Crystal	Symmetry	Case	Method	Result
triclinic H₃CdSI₃	P1	2D sheet, 2 ML	HSE06+D3	energy of cleavage 0.1 J/m²
Pb4CdTe5	Immm	-	PBEsol	cell volume per atom 32 Å3/atom